Simulation summary

Crystal & Case & Method & Remark & tr(ε$_{∞}$)/3 \\
\hline
monoclinic (P21/c) HfO2 with La on 12.5% of the cation sites and compensating vacancies on 3.12% of the O sites, with the dopants clustered on neighbouring sites & stress-free, Hf28La4O62 cell & DFT (LDA) & not checked against measurements & 4.93 \\
Tb-doped, O-deficient tetragonal ZrO$_{2}$ (P42/nmc) with Tb on 6.25% of cation sites and compensating vacancies on 1.56% of O sites & stress-free, one quasi-random Zr30Tb2O63 cell & DFT-PBEsol & not checked against measurements & 5.52 \\
HfO$_{2}$ with the monoclinic P21/c structure, Tb acceptors on 12.5% of the cation sublattice, O-site vacancies (3.12%) providing charge compensation & stress-free, one quasi-random Hf28Tb4O62 cell & DFT (LDA) & not checked against measurements & 4.86 \\
HfO$_{2}$:Gd,Ti (P21/c monoclinic), Gd on 6.25% and Ti on 3.12% of cation sites, compensating vacancies on 1.56% of O sites & stress-free, one quasi-random Hf29Gd2TiO63 cell & DFT-HSE06 & not checked against measurements & 4.25 \\
(La, Nb) co-doped monoclinic HfO$_{2}$ (P21/c) with 6.25% La and 6.25% Nb on the cation sites & stress-free, one quasi-random Hf28La2Nb2O64 cell & DFT-PBEsol & not checked against measurements & 5.09 \\
monoclinic (P21/c) ZrO2 with La on 12.5% of the cation sites and compensating vacancies on 3.12% of the O sites, with the dopants filling adjacent cation planes in turn, normal to the polar phase's a axis & stress-free, Zr28La4O62 cell & DFT (LDA) & not checked against measurements & 5.21 \\
polar Pca2₁ phase of HfO$_{2}$ with 6.25 cat.% Gd and F on 3.12% of anion sites & stress-free, one quasi-random Hf30Gd2O62F2 cell & DFT-PBEsol & not checked against measurements & 5.03 \\
HfO$_{2}$ with the monoclinic P21/c structure, Er acceptors on 6.25% of the cation sublattice, O-site vacancies (1.56%) providing charge compensation & stress-free, one quasi-random Hf30Er2O63 cell & DFT (LDA) & not checked against measurements & 4.90 \\
monoclinic (P21/c) ZrO2 with Y on 12.5% of the cation sites, Ti on 6.25% of the cation sites and compensating vacancies on 3.12% of the O sites & stress-free, one quasi-random Zr26Y4Ti2O62 cell & r2SCAN+rVV10 & not checked against measurements & 4.79 \\
tetragonal (P42/nmc) ZrO$_{2}$ co-doped with 3.12 at.% Sc and 3.12 at.% V (cation basis) & stress-free, one quasi-random Zr30ScVO64 cell & r2SCAN+rVV10 & not checked against measurements & 5.14 \\
tetragonal (P42/nmc) HfO$_{2}$ co-doped with 9.38 at.% Y and 9.38 at.% P (cation basis) & stress-free, one quasi-random Hf26Y3P3O64 cell & DFT-r2SCAN & not checked against measurements; the tetragonal cell is distorted, and is tetragonal only on average; the cell is held, and may deform if free & 4.44 \\
Hf$_{0.5}$Zr$_{0.5}$O$_{2}$, tetragonal, S.G. P42/nmc, 37.5% of cation sites occupied by Ti & stress-free, one quasi-random Ti12Hf10Zr10O64 cell & DFT-PBEsol & not checked against measurements; the tetragonal cell is distorted, and is tetragonal only on average & 5.97 \\
cation-codoped polar orthorhombic Hf$_{0.5}$Zr$_{0.5}$O$_{2}$ containing Y (12.5% of cation sites) and Nb (12.5% of cation sites) & stress-free, one quasi-random Hf12Zr12Y4Nb4O64 cell & DFT-HSE06 & not checked against measurements & 4.61 \\
Ca-doped, O-deficient tetragonal HfO$_{2}$ (P42/nmc) with Ca on 3.12% of cation sites and compensating vacancies on 1.56% of O sites & clamped to the polar phase's (111) plane at 0% biaxial strain, in its own lowest orientation, one quasi-random Hf31CaO63 cell & DFT-PBEsol & not checked against measurements; the tetragonal cell is distorted, and is tetragonal only on average & 5.09 \\
monoclinic (P21/c) Hf0.5Zr0.5O2 with Al on 12.5% of the cation sites, Si on 6.25% of the cation sites and compensating vacancies on 3.12% of the O sites & stress-free, one quasi-random Hf13Zr13Al4Si2O62 cell & DFT-HSE06 & not checked against measurements & 4.08 \\
Er-doped, O-deficient tetragonal HfO$_{2}$ (P42/nmc) with Er on 6.25% of cation sites and compensating vacancies on 1.56% of O sites & clamped to the polar phase's (111) plane at -2% biaxial strain, in its own lowest orientation, one quasi-random Hf30Er2O63 cell & DFT (LDA) & not checked against measurements; the tetragonal cell is distorted, and is tetragonal only on average & 5.13 \\